{"formula": "AlLiMg3Se4Te", "sg": "R-3m, rhombohedral", "xc": "r²SCAN+rVV10", "weighted surface energy of the Wulff shape [J m-2]": 0.32, "Wulff area ratio A_{hkl}/A_total for the dominant form [%]": 69, "elongation of the Wulff shape": 1}
{"formula": "Al8NNa7O15Sr", "sg": "P1, triclinic", "xc": "DFT (r2SCAN)", "calculated density [g/cm^3]": 2.95, "energy relative to competing phases [meV atom⁻¹]": 30, "E_coh [eV atom⁻¹]": 5.39}